Calculated properties

V₃RuN (space group Pm3̄m) by HSE12s (remark: without LO-TO splitting) => highest zone-center phonon frequency 766 cm-1